hexagonal AlTi2N [P63/mmc], substitutional Rh impurity at the N site (Rh_N) / r²SCAN / QTAIM atomic charge q(Rh): -2.48 e / magnetic moment on the Rh atom: 0 μB / relaxation volume: 23.0 Å^3 / nearest Rh–Ti separation: 2.20 angstrom / nearest Rh–Al separation: 2.69 angstrom